Simulation summary

Compound & Symmetry & Theory & Electron Fermi-surface complexity factor calculated with the HSE06 hybrid functional & m_e* (HSE06, lightest direction) [m₀] & Effective mass m* of electrons along the axis of largest mass from the HSE06 hybrid functional [m₀] & HSE06 minimum direct CB1–CB2 splitting near the CBM [eV] & Assured electron Fermi-surface complexity factor N_v*K* at the HSE06 level & Assured m*_DOS,e (HSE06) [m₀] \\
\hline
monoclinic GaScO₃ & C2/m & HSE06 hybrid DFT & 1 & 0.39 & 0.55 & 0.67 & 1 & 0.45 \\